| formula | symmetry | system | functional | remark | result |
|---|---|---|---|---|---|
| tetragonal germanium diselenide (GeSe2) | I-42d, #122 | (110) surface, 15.0 Å thick film | HSE06 | - | ionization energy 6.8 eV |
| rock-salt ytterbium telluride | - | (001) surface, 6.2 Å thick film | HSE03 | 4f levels left out | theoretical smallest direct gap 2.497 eV |
| tin (Sn) | - | (100) thin film, roughly 12 Å in thickness, outermost Sn sites occupied by Sb | PBE+SOC | doubtful: the k-mesh, or the interpolation on it, may be too coarse | density of states within about 0.2 eV of the Fermi level 0.514 states/eV per atom |
| monoclinic BiSb3Se2Te4 | Cm, #8 | - | revPBE+D3(BJ) | doubtful: it includes the strain energy of another functional's geometry | energy of formation -0.2 eV/atom |
| In4AlP3SbAs | Pm | - | PET-MAD-S 1.6 (machine-learned potential) | - | longitudinal speed of sound in a polycrystal 4.508 km/s; transverse speed of sound in a polycrystal 2.426 km/s; elastic Debye temperature 269.4 K |
| monoclinic ordered In0.6Al0.4As0.8Sb0.2 | Cm, #8 | (010) surface, 8.5 Å thick film | optB88-vdW | - | theoretical smallest direct gap 1.127 eV |
| hexagonal AsO7SbSi | P6_3, #173 | - | SevenNet-0 (machine-learned potential) | - | energy of formation -1.5 eV/atom |
| rhombohedral ordered Hg0.8Zn0.2S | R3m, #160 | (11-20) surface, 4.2 Å thick film | r²SCAN+D3(BJ) | - | theoretical band gap 1.7 eV |
| orthorhombic ordered Mg0.25Zn0.75O | Amm2, #38 | (010) surface, 11.9 Å thick film | PW91 | - | ionization energy 5.9 eV |
| galena (PbS) | Fm-3m | P substituting for S, 1 in 16 | GGA-PBE | - | substitution energy 1.8 eV |
| trigonal F6GeKRb | P3m1, #156 | (11-20) surface, 11.7 Å thick film | GGA-PBE | - | electron affinity 2.5 eV |
| tetragonal Se2Te | P4_32_12, #96 | neutral point defect Te(Se), 24-atom supercell | GGA-PBE | - | mean outward shift of the defect site's first shell of neighbours 0.061 Å; largest shift of a host atom 0.160 Å |